Calculated properties

Crystal & Space group & System & Functional & Remark & Result \\
\hline
monoclinic GaMgAgSe₃ & Cm & holes & r2SCAN with spin–orbit coupling & The undoped crystal's own electrons and holes change the coefficient by 10 μV/K or more up to 10¹⁹ per cm³ at 900 K, and the second set's often at heavier doping and lower temperature too. Those values hang on the gap, and on giving electrons and holes the same relaxation time. r2SCAN usually makes a gap too narrow. HSE06 gives these bands a gap of 1.30 eV & thermopower at 900 K for a doping level of 1e+18 cm⁻³ 202 uV/K; thermopower at 900 K for a doping level of 1e+19 cm⁻³ 483 uV/K; thermopower at 900 K for a doping level of 1e+20 cm⁻³ 295 uV/K; thermopower at 900 K for a doping level of 1e+21 cm⁻³ 104 uV/K \\
Ba4Zn3F14 & P-62m & electrons & r2SCAN with spin–orbit coupling & - & thermopower at 900 K for a doping level of 1e+18 cm⁻³ -569 uV/K; thermopower at 900 K for a doping level of 1e+19 cm⁻³ -372 uV/K; thermopower at 900 K for a doping level of 1e+20 cm⁻³ -185 uV/K; thermopower at 900 K for a doping level of 1e+21 cm⁻³ -56 uV/K \\
rhombohedral Ga₂Mg₃Se₆ & R3 & holes & r2SCAN with spin–orbit coupling & - & thermopower at 900 K for a doping level of 1e+18 cm⁻³ 725 uV/K; thermopower at 900 K for a doping level of 1e+19 cm⁻³ 527 uV/K; thermopower at 900 K for a doping level of 1e+20 cm⁻³ 329 uV/K; thermopower at 900 K for a doping level of 1e+21 cm⁻³ 133 uV/K \\
MoCoB & Pnma & holes & r2SCAN with spin–orbit coupling & The undoped crystal's own electrons and holes change the coefficient by 10 μV/K or more up to 10²¹ per cm³ at 300 K, up to 10²¹ at 600 K and up to 10²¹ at 900 K, and the second set's often at heavier doping and lower temperature too. Those values hang on the overlap, and on giving electrons and holes the same relaxation time. r2SCAN can close a real gap. HSE06 gives these bands no gap & thermopower at 900 K for a doping level of 1e+18 cm⁻³ 4 uV/K; thermopower at 900 K for a doping level of 1e+19 cm⁻³ 4 uV/K; thermopower at 900 K for a doping level of 1e+20 cm⁻³ 5 uV/K; thermopower at 900 K for a doping level of 1e+21 cm⁻³ 15 uV/K \\
trigonal Ta₄Ca₅O₁₅ & P3̄c1 & negative charge carriers (e⁻) & HSE06 with spin–orbit coupling & - & thermopower at 900 K for a doping level of 1e+18 cm⁻³ -757 uV/K; thermopower at 900 K for a doping level of 1e+19 cm⁻³ -559 uV/K; thermopower at 900 K for a doping level of 1e+20 cm⁻³ -364 uV/K; thermopower at 900 K for a doping level of 1e+21 cm⁻³ -187 uV/K \\
monoclinic GaScO₃ & C2/c & negative charge carriers (e⁻) & HSE06 with spin–orbit coupling & - & thermopower at 900 K for a doping level of 1e+18 cm⁻³ -551 uV/K; thermopower at 900 K for a doping level of 1e+19 cm⁻³ -354 uV/K; thermopower at 900 K for a doping level of 1e+20 cm⁻³ -172 uV/K; thermopower at 900 K for a doping level of 1e+21 cm⁻³ -69 uV/K \\
monoclinic NbS₄ & C2/c & holes & r2SCAN with spin–orbit coupling & The undoped crystal's own electrons and holes change the coefficient by 10 μV/K or more up to 10¹⁸ per cm³ at 900 K, and the second set's often at heavier doping and lower temperature too. Those values hang on the gap, and on giving electrons and holes the same relaxation time. r2SCAN usually makes a gap too narrow & thermopower at 900 K for a doping level of 1e+18 cm⁻³ 547 uV/K; thermopower at 900 K for a doping level of 1e+19 cm⁻³ 525 uV/K; thermopower at 900 K for a doping level of 1e+20 cm⁻³ 328 uV/K; thermopower at 900 K for a doping level of 1e+21 cm⁻³ 126 uV/K \\
monoclinic BaN₃Cl & P2₁/m & holes & r2SCAN with spin–orbit coupling & The holes are so heavy that they may hop rather than move in bands, which the calculation assumes & thermopower at 900 K for a doping level of 1e+18 cm⁻³ 858 uV/K; thermopower at 900 K for a doping level of 1e+19 cm⁻³ 659 uV/K; thermopower at 900 K for a doping level of 1e+20 cm⁻³ 461 uV/K; thermopower at 900 K for a doping level of 1e+21 cm⁻³ 261 uV/K \\
rhombohedral LuRbSe₂ & R3̄m & holes & r2SCAN with spin–orbit coupling & - & thermopower at 900 K for a doping level of 1e+18 cm⁻³ 617 uV/K; thermopower at 900 K for a doping level of 1e+19 cm⁻³ 420 uV/K; thermopower at 900 K for a doping level of 1e+20 cm⁻³ 233 uV/K; thermopower at 900 K for a doping level of 1e+21 cm⁻³ 97 uV/K \\
Ruddlesden-Popper barium orthoplumbate & I4/mmm & negative charge carriers (e⁻) & HSE06 with spin–orbit coupling & - & thermopower at 900 K for a doping level of 1e+18 cm⁻³ -534 uV/K; thermopower at 900 K for a doping level of 1e+19 cm⁻³ -338 uV/K; thermopower at 900 K for a doping level of 1e+20 cm⁻³ -160 uV/K \\
orthorhombic antimony selenide (Sb₂Se₃) & Fdd2 & holes & r2SCAN with spin–orbit coupling & The undoped crystal's own electrons and holes change the coefficient by 10 μV/K or more up to 10¹⁸ per cm³ at 300 K, up to 10¹⁹ at 600 K and up to 10²⁰ at 900 K, and the second set's often at heavier doping and lower temperature too. Those values, of which some even have their sign reversed, hang on the gap, and on giving electrons and holes the same relaxation time. r2SCAN usually makes a gap too narrow. HSE06 gives these bands a gap of 0.39 eV & thermopower at 900 K for a doping level of 1e+18 cm⁻³ -22 uV/K; thermopower at 900 K for a doping level of 1e+19 cm⁻³ 59 uV/K; thermopower at 900 K for a doping level of 1e+20 cm⁻³ 236 uV/K; thermopower at 900 K for a doping level of 1e+21 cm⁻³ 113 uV/K \\
AgIn3As2S2 & P-4m2 & electrons & HSE06 with spin–orbit coupling & - & thermopower at 900 K for a doping level of 1e+18 cm⁻³ -309 uV/K; thermopower at 900 K for a doping level of 1e+19 cm⁻³ -155 uV/K \\
chalcopyrite copper aluminum ditelluride & - & negative charge carriers (e⁻) & r2SCAN with spin–orbit coupling & - & thermopower at 900 K for a doping level of 1e+18 cm⁻³ -731 uV/K; thermopower at 900 K for a doping level of 1e+19 cm⁻³ -533 uV/K; thermopower at 900 K for a doping level of 1e+20 cm⁻³ -337 uV/K; thermopower at 900 K for a doping level of 1e+21 cm⁻³ -157 uV/K \\
monoclinic ordered CuTe₀.₅Se₁.₅ & Cc & negative charge carriers (e⁻) & HSE06 with spin–orbit coupling & - & thermopower at 900 K for a doping level of 1e+18 cm⁻³ -510 uV/K; thermopower at 900 K for a doping level of 1e+19 cm⁻³ -446 uV/K; thermopower at 900 K for a doping level of 1e+20 cm⁻³ -262 uV/K; thermopower at 900 K for a doping level of 1e+21 cm⁻³ -119 uV/K \\
tetragonal Na₂AlO₄H₄Cl & P4/nmm & negative charge carriers (e⁻) & r2SCAN with spin–orbit coupling & - & thermopower at 900 K for a doping level of 1e+18 cm⁻³ -538 uV/K; thermopower at 900 K for a doping level of 1e+19 cm⁻³ -341 uV/K; thermopower at 900 K for a doping level of 1e+20 cm⁻³ -158 uV/K \\
orthorhombic yttrium molybdate (Y₂Mo₃O₁₂) & Pba2 & holes & DFT-HSE06 & The holes are so heavy that they may hop rather than move in bands, which the calculation assumes & thermopower at 900 K for a doping level of 1e+18 cm⁻³ 882 uV/K; thermopower at 900 K for a doping level of 1e+19 cm⁻³ 684 uV/K; thermopower at 900 K for a doping level of 1e+20 cm⁻³ 486 uV/K; thermopower at 900 K for a doping level of 1e+21 cm⁻³ 286 uV/K \\